Calculated properties

Calculations on indium selenide bromide in P3m1, #156 with r2SCAN+D3(BJ) yield a mass density of 5.347 g/cc, an average nearest-neighbor distance of 2.727 angstrom, an a-axis length of 3.947 angstrom, a unit-cell parameter c of 6.300 angstrom and an average nearest-neighbor distance at the 6-coordinate In site of 2.773 angstrom. Measurements on InSeBr (CdCl2 type, R-3m) find a density of 5.11 g/cm³ (experimental density, not X-ray).
Calculations on Nb4TeS7 in P3m1 with rev-vdW-DF2 yield a V/N of 20.1 Å^3/atom.